Calculated properties

Calculations on an In atom (bonded to 6 O at 2.09 to 2.34 Å) in amorphous indium gallium oxide with an atomic In:Ga ratio of 2:1 (defect-free, melt-quenched sample 5) with DFT-r2SCAN (remark: such values missed their lab check, which had only other elements; a learned potential made the glass; the sign means little, as η is near 1) yield a C_Q (e²qQ/h) of ¹¹⁵In of 172 MHz and a η (EFG) of 0.90.

Calculations on an In atom (bonded to 4 O; to 5 O without the defect; 2.82 Å from the defect) at an O vacancy (charge 0; the missing O was bonded to 3 In; nearest metals In at 2.3 Å, In at 2.3 Å, In at 2.4 Å, In at 2.8 Å and In at 3.2 Å) in amorphous indium zinc oxide with an atomic In:Zn ratio of 5:1 with DFT-r2SCAN (remark: such values missed their lab check, which had only other elements; a learned potential made the glass) yield a C_Q (e²qQ/h) of ¹¹⁵In of 325 MHz and a η (EFG) of 0.20.